Crystal	Space group	Method	Result
Cl2 Cr1 H12 I1 N4	C2/m	r²SCAN+U+rVV10	average net Bader charge per Cr atom 1.75 e; average net Bader charge per N atom -1.18 e; average net Bader charge per H atom 0.42 e; average net Bader charge per I atom -0.71 e; average net Bader charge per Cl atom -0.70 e
Ge1 Mg1 Ru1	Pnma	r2SCAN meta-GGA	average net Bader charge per Mg atom 1.61 e; average net Bader charge per Ru atom -1.05 e; average net Bader charge per Ge atom -0.55 e